Computed values

## the gas-phase dissociative ionization e⁻ + BCl(OH2) → BCl⁺ + H2O + 2 e⁻
ωB97M-V//ωB97X-D3(BJ) results
remark: not checked against measurements
thermochemical threshold Eth(0 K): 10.04 eV

## gas-phase dissociative ionization e⁻ + Mo(iPrCp)H2 → Mo(iPrCp)H⁺ + H + 2 e⁻
r2SCAN-D4//ωB97X-D3(BJ) results
remark: not checked against measurements; a ground state's spin is unsure
thermochemical threshold Eth(0 K): 8.83 eV

## the gas-phase dissociative ionization e⁻ + SbH → Sb⁺ + H + 2 e⁻
r2SCAN-D4//ωB97X-D3(BJ) results
remark: not checked against measurements; an atom's spin-orbit lowering may be too small
thermochemical threshold Eth(0 K): 11.40 eV

## gas-phase dissociative ionization e⁻ + GeMe(OH)2 → Ge(OH)2⁺ + CH3 + 2 e⁻
r2SCAN-D4//ωB97X-D3(BJ) results
remark: not checked against measurements
thermochemical threshold Eth(0 K): 10.50 eV

## gas-phase dissociative electron attachment e⁻ + ScCl3(SMe2) → ScCl2(SMe2)⁻ + Cl
B2GP-PLYP-D3(BJ)//ωB97X-D3(BJ) results
remark: not checked against measurements; a ground state's spin is unsure
thermochemical threshold Eth(0 K): 5.01 eV

## electron-impact fragmentation of CuCl(NH2) gas into the positive ion CuCl⁺ and the negative ion NH2⁻
CCSD(T)//ωB97X-D3(BJ) results
remark: not checked against measurements
thermochemical threshold Eth(0 K): 11.72 eV

## MoOCl + I⁻ channel of DEA to gaseous MoOClI
B2GP-PLYP-D3(BJ)//ωB97X-D3(BJ) results
remark: not checked against measurements
thermochemical threshold Eth(0 K): 0.31 eV

## fragmentation of a free MgS molecule into atomic magnesium and the S⁻ anion upon electron capture
r2SCAN-D4//ωB97X-D3(BJ) results
remark: not checked against measurements
thermochemical threshold Eth(0 K): 0.20 eV

## the gas-phase dissociative ionization e⁻ + Ru(CO)4(CNMe) → Ru(CO)3(CNMe)⁺ + CO + 2 e⁻, CNMe: methyl isocyanide
PBE0-D3(BJ)//ωB97X-D3(BJ) results
remark: not checked against measurements
thermochemical threshold Eth(0 K): 8.11 eV

## dissociative ionization of gas-phase BCl2(NCO) by electron impact to give BCl(NCO)⁺ + Cl + 2e⁻
r2SCAN-D4//ωB97X-D3(BJ) results
remark: not checked against measurements
thermochemical threshold Eth(0 K): 12.02 eV

## the gas-phase ion-pair formation e⁻ + BBr3(CO) → BBr2(CO)⁺ + Br⁻ + e⁻
B2GP-PLYP-D3(BJ)//ωB97X-D3(BJ) results
remark: not checked against measurements
thermochemical threshold Eth(0 K): 7.26 eV

## the gas-phase dissociative electron attachment e⁻ + GeMe2(SiH3) → GeMe2⁻ + SiH3
ωB97M-V//ωB97X-D3(BJ) results
remark: not checked against measurements
thermochemical threshold Eth(0 K): 1.41 eV